compound  symmetry  system  functional  result
Cr4GeC2P  P-6m2  As substituting for P, 1 in 4  r²SCAN  density of states within about 0.4 eV of the Fermi level 0.683 states/eV per atom; spin polarisation near the Fermi level 43.29 %; net spin moment of the cell 30.25 μB; largest spin moment on one atom 2.099 μB
WTa4C5  -  (100) surface slab, approximately 14 Å thick, {211} in cubic notation, with niobium replacing the outermost tantalum  mBEEF  calculated band gap 0.00 eV